First-principles data

perovskite SrTiO3 with 1 Y for Ti and 1 F for O in 4 formula units, lowest arrangement found, stress-free, space group P1, pseudocubic axes a ≤ b ≤ c by PBEsol on r²SCAN+rVV10 geometries (remark: not checked against measurements) → mean Z*aa(F) -1.17 e, ⟨Z*bb⟩ of F -2.21 e, mean cc component of the Born effective charge tensor of F -1.40 e